- Nb$_3$V$_2$Zn in Cmmm, orthorhombic: GGA-PBEsol K$_0$ 179 GPa
- ordered Ga$_{0.5}$Al$_{0.5}$Sb in I$\bar{4}$2d, tetragonal: GGA-PBEsol K$_0$ 53 GPa
- Ca$_2$ZrSnN$_4$ in P2/m, monoclinic: HSE12s K$_0$ 173 GPa
- Zr3TeSe5 in P31m: rVV10 K$_0$ 33 GPa
- AlGaTe3 in Cmc21: rVV10 K$_0$ 31 GPa
- TiPd7 in I4/mmm: GGA-PBEsol K$_0$ 203 GPa
- Co$_2$AlSi$_3$ in Pn$\bar{3}$m, cubic: PET-OMAD-S (machine-learned potential) K$_0$ 158 GPa
- ordered SnSi$_{0.75}$Ge$_{0.25}$Se$_3$ in P1, triclinic: rVV10 K$_0$ 24 GPa